First-principles data

crystal  case  theory  remark  vibrational frequency in the harmonic approximation [1/cm]  harmonic freq. (deuterated, H → D) [1/cm]
α-cristobalite SiO2(101) with 4.9 single silanols per nm²  band of the O-H stretch of hydrogen-bonded OH bonded to Si (one mode per cell) at the reacting site after the step O-SiMe3* + AlCl3 → O-AlCl2* + SiMe3Cl (earlier: SiMe3(NMe2) binds at O-H and loses NMe2 as HNMe2), 1.6 nm² cell  r²SCAN+rVV10  such values missed their lab check in r2SCAN+rVV10; the product may have lower forms  3609  2628